r²SCAN predicts that Nb on Hf's site near the interface of monoclinic HfO2(001) on amorphous SiO2 (1.0 Å into the monoclinic HfO2 from interface 2, at a site bonded to 7 O) (remark: one site in one model; the same calculation in HSE06 missed its lab check) has a transition level above valence band of monoclinic HfO2 (+1/0) of 3.48 eV and a transition level above valence band of monoclinic HfO2 (0/-1) of 4.34 eV.